Crystal  Method  Remark  Result
YIn3 on BeTe(110)  r²SCAN  -  interface energy per unit area 0.20 J m-2
Im-3m Cr(110) on Ia-3 In2O3(110)  r2SCAN+rVV10 with HSE06 band edges  this method failed a lab check: a barrier's change between two metals on one substrate  barrier height Φ_Bn -0.41 eV; barrier height Φ_Bp 3.01 eV
Ir(001) on OsB2(210) (ruthenium diboride structure)  r2SCAN+rVV10  -  separation work 4.33 J m-2; work of adhesion W_ad (at most 2γ_metal) 4.33 J m-2; Young–Dupré contact angle 77 deg; interfacial separation 1.33 angstrom
Pbam Ti9Se2(100) on F-43m BN(110)  r2SCAN+rVV10  -  shortest nearest-neighbour distance across the interface 1.98 angstrom; interface dipole Δ -1.40 eV
InGaP (In fraction 0.5)/In0.25Ga0.75As0.375P0.625, (001) orientation, at the in-plane lattice constant of GaAs  HSE06 with spin–orbit coupling  -  conduction-band offset (In0.25Ga0.75As0.375P0.625 minus In0.5Ga0.5P) -0.070 eV; valence-band offset (In0.5Ga0.5P minus In0.25Ga0.75As0.375P0.625) -0.236 eV; calculated bandgap of In0.5Ga0.5P 1.940 eV; calculated bandgap of In0.25Ga0.75As0.375P0.625 1.634 eV
Ag on 6H-SiC(0001)  r²SCAN  -  interface energy per unit area 2.15 J m-2
C2/m Ni3Sn4(001) on Pnma GaO2H(100)  r2SCAN+rVV10  this method failed a lab check: work of separation  ideal work of separation (W_sep) 0.45 J m-2
NdSe(100) [Fm-3m] on top of ZnS(110) [F-43m]  r2SCAN+rVV10  this method failed a lab check: work of separation  ideal work of separation (W_sep) 0.78 J m-2